Simulation summary

Calculations on calcium tin selenide (CaSn3Se4) in Pm-3m with vdW-DF-C09 yield a bulk elastic modulus of 55 GPa.

With PBE, we obtain for intermetallic SrZrIn6 in P4/mmm a bulk elastic modulus of 47 GPa.

With PET-MAD-S 1.6+D3(BJ) (machine-learned potential), we obtain for lithium tantalum niobium oxide (Li2TaNbO6) in R3 a mixing energy relative to LiNbO3 and LiTaO3 in the R3c structure of 1.925 meV atom⁻¹.

Calculations on the (1 1 0) facet of gallium arsenide (GaAs) (t_film = 8.0 Å) with vdW-DF-C09 yield a conduction band minimum below the vacuum level of 3.85 eV. Experimentally, it has an electron affinity of 4.07 eV (single crystal, (110) face, photoelectric threshold minus gap).

Calculations on the (1 0 0) facet of iron cobalt boride (FeCoB2) in Pmn21 (t_film = 6.0 Å) with PBEsol yield a density of states within about 0.2 eV of the Fermi energy of 0.641 states/eV per atom, an electron spin polarization in an energy window around EF of -60.99 % and a highest spin magnetic moment among all atomic sites of 1.699 μ_B.

With r2SCAN, we obtain for the (1 1 0) facet of indium antimonide (InSb) (t_film = 9.1 Å) an IP of 4.79 eV. As measured, it has an ionisation energy of 4.77 eV (single crystal, (110) face, photoelectric threshold).

With PBEsol, we obtain for the (10-10) surface of CoPd in R-3m (6.1 Å film) a density of states within about 0.2 eV of the Fermi energy of 1.204 states/eV per atom, an electron spin polarization in an energy window around EF of -75.65 % and a highest spin magnetic moment among all atomic sites of 2.010 μ_B.

Calculations on a neutral Ca vacancy (site 2 of 2) in Ca4In4SbAs3 in R3m (24-atom cell, from the pure elements) with PBE (remark: doubtful: it includes the strain energy of another functional's geometry) yield a ΔEf of 2.55 eV.

Calculations on the (100) surface of Ga2Al3As5 in Imm2 (4.1 Å film) with PBE (remark: doubtful: the k-points may have missed a band edge, or a crossing of bands) yield a conduction band minimum below the vacuum level of 3.64 eV.

Calculations on the (1 0 0) facet of magnesium mercury telluride (MgHg2Te3) in I-4m2 (t_film = 9.2 Å) with r2SCAN yield a γ_surf of 0.22 J m⁻².

With r2SCAN, we obtain for a neutral Zn monovacancy in magnesium zinc oxide (Mg2ZnO3) in P-3m1 (24-atom host supercell, chemical potentials taken from the elemental phases) a ΔEf of 6.03 eV.

With rev-vdW-DF2, we obtain for a freestanding sheet of BP in Fmm2 (5L) an average distance from each atom to its closest neighbor of 1.855 angstrom, a geometric thickness (center to center of the outermost atoms) of 14.41 angstrom and a mean layer spacing of 3.600 angstrom.

With LDA, we obtain for the (10-10) surface of Ca2NH in P-3m1 (15.0 Å film) a calculated energy gap of 0.63 eV.

With LDA, we obtain for a freestanding sheet of indium telluride (InTe) in P63/mmc (2L) a conduction band minimum below the vacuum level of 4.41 eV.

With LDA, we obtain for Cs4Sb3As2P in Cm a direction-averaged hole mass mh (harmonic mean) of 0.453 m_0.

With r2SCAN+rVV10, we obtain for the (0001) facet of trigonal Te (t_film = 11.9 Å) an IP of 5.34 eV. As measured, Te (P3121) has an ionisation energy of 4.9 eV (photoemission threshold).